CuRh$_5$ (101) surface (space group P4/mmm), 10.4 Å film; r2SCAN+SOC (remark: doubtful: it includes the strain energy of another functional's geometry); surface energy: 2.42 J m⁻²
YHBrI (space group P-6m2), neutral Br vacancy (VBr), 32-atom cell; rev-vdW-DF2; average outward breathing displacement of the defect's nearest neighbours: -0.056 Å; maximum change in position of a host atom: 0.140 Å
wurtzite CdTe (space group P6$_3$mc); LDA; VRH shear modulus G: 13.57 GPa; VRH-averaged elastic modulus E: 37.05 GPa; C11: 65.15 GPa; C12: 39.21 GPa; C13: 32.11 GPa; C33: 75.56 GPa; vs measured: CdTe (F-43m): shear modulus = 14.2 GPa; CdTe (zincblende, F-43m): Young's modulus = 37 GPa
TiRh5 (space group Cmmm), (100) surface, 5.7 Å film; PBEsol; average DOS within approximately ±0.2 eV of the Fermi level: 1.475 states/eV per atom
Sc$_2$AsSb (110) surface (space group P4/mmm), 16.9 Å film; rMS-RPBEl (remark: doubtful: it includes the strain energy of another functional's geometry); surface energy: 0.47 J m⁻²
Ag$_2$MgGeS$_4$ (space group Pmn2$_1$), Sn dopant on a Ge site (SnGe), 1 in 4; LDA (remark: doubtful: it includes the strain energy of another functional's geometry); substitutional energy: 0.01 eV
Hf$_2$Se$_3$Te (space group Cm), neutral Se vacancy (VSe) (site 2 of 6), 36-atom cell; rVV10; average DOS within approximately ±0.4 eV of the Fermi level: 0.343 states/eV per atom
Pt$_2$MgSrSi$_2$ (space group P-3m1), neutral Si vacancy (VSi), 54-atom cell, from the pure elements; OFR2 (remark: doubtful: it includes the strain energy of another functional's geometry); formation enthalpy: 1.50 eV